DFT results

[DFT (PBE)] BiNaF4 in P4/mmm: formation energy per atom = -2.6 eV per atom
[DFT (PBEsol)] ZrSc3Sb2 in I4/mmm: net magnetic moment μ = 0.0 μB per atom
[r2SCAN meta-GGA] WAsSe in Amm2: average volume per atom = 20 A^3/atom
[r2SCAN, from the Fermi surface] Rh3Y5 in P6_3/mcm: average plasma frequency = 2.36 eV
[r2SCAN+rVV10] LiAgSn2Te3 in R3m, gap: HSE06, wavelength: 589, thickness: 500: computed Kane energy at the minimum direct band gap = 0.37 eV
[Boltzmann equation in PET-MAD, on a structure that the potential relaxed and DFT didn't] calcite-type ScBO3 in R-3c, temperature: 300: fractional contribution of the wave-like channel to κph at T = 300 K from the BTE using a machine-learning potential (MLP) = 3 %, four-phonon scattering fraction for heat-carrying phonons at 300 K (BTE, MLIP) = 6 %, κ-weighted median phonon MFP (MLIP, BTE, 300 K) = 29.0 nm
[r2SCAN meta-GGA] Bi2RbO2F3 in Cmcm: formation energy per atom = -2.2 eV per atom
[r2SCAN+rVV10] Ti2CaSrO6 in Ama2: computed minimum direct energy gap = 2.52 eV
[HSE06 hybrid DFT] Cd3PI3 in Pm: computed bandgap energy = 2.3 eV
[HSE06 hybrid DFT] ZrP2O6F2 in P-3m1: computed minimum direct energy gap = 6.00 eV
[DFT (PBEsol)] Ga21Cu8Ag9O36 in P-3m1: formation energy per atom = -1.4 eV per atom
[a calculation of effective masses (r2SCAN on HSE06+D3's structure, without spin-orbit coupling)] La3GeI5 in P21/m: hole effective mass in the lightest direction = 0.19 m₀, vertical energy spacing from the valence band edge to the next band below = 0.12 eV, minimum energy separation to the next conduction band for states near the CBM = 0.27 eV, minimum VB1–VB2 splitting over states near the VBM = 0.05 eV, energy of the lowest opposite-spin conduction state above the conduction band minimum = 0.00 eV, splitting between the spin-up and spin-down valence band maxima = 0.00 eV
[r2SCAN meta-GGA] A-type Y2O3 in P-3m1, temperature: 600: max. principal κL (600 K, BTE, r2SCAN) = 3.04 W m⁻¹ K⁻¹, lowest directional κL at 600 K (r2SCAN, phonon BTE) = 3.03 W m⁻¹ K⁻¹, max-to-min anisotropy ratio of the phonon thermal conductivity at 600 K from r²SCAN BTE calculations = 1.00, mean κ_lat at 600 K with no phonon–isotope scattering (r2SCAN phonon BTE) = 3.04 W m⁻¹ K⁻¹, average phonon linewidth-to-frequency ratio at 600 K from the Boltzmann transport equation with r2SCAN = 7.6 %, off-diagonal share of the lattice thermal conductivity at 600 K from r2SCAN Boltzmann transport = 17 %
[HSE06 hybrid DFT] MoIn6O12 in R-3: computed bandgap energy = 3.7 eV
[HSE06 hybrid DFT] Ag3RbCs2As2 in R-3m: computed minimum direct energy gap = 2.21 eV
[r2SCAN+rVV10] LaSe2 in P2_1/c: net magnetic moment μ = 0.0 μB per atom
[r2SCAN+rVV10] Ag2SrSiSe4 in I222: net magnetic moment μ = 0.0 μB per atom
[r2SCAN+rVV10] KGe5As3P4 in Pmc2_1: net magnetic moment μ = 0.0 μB per atom
[r2SCAN, harmonic] Mg4Na3RbF12 in R3: min ω_opt(Γ) (r2SCAN, < 0 if imaginary) = 61 cm⁻¹, highest Γ-point phonon frequency without LO-TO splitting (r2SCAN) = 548 cm⁻¹, minimum r2SCAN phonon frequency at cell-doubling zone-boundary points (negative if imaginary) = 48 cm⁻¹, r2SCAN imaginary soft-mode frequency (most negative value, 0 if none) = 0 cm⁻¹, r²SCAN maximum phonon frequency ω_max = 580 cm⁻¹, r²SCAN mean phonon frequency = 266 cm⁻¹
[r2SCAN+rVV10] Au2BrCl in Cmm2: mass per unit volume = 8.13 g/cm³, energy relative to competing phases = 19 meV/atom, cohesive energy = 2.80 eV per atom
[r2SCAN meta-GGA] LaLiSb2 in P4/nmm: formation energy per atom = -1.1 eV per atom
[r2SCAN meta-GGA] PtCuBe in Cmcm: formation energy per atom = -0.5 eV per atom
[r2SCAN+D4] TeIBr in P2_1: mass per unit volume = 5.13 g/cm³
[LDA against the same mixture] BiDy3Ge3S12 in R3c, compare: mixture: energy above the competing phase assemblage in the local-density approximation = -19 meV/atom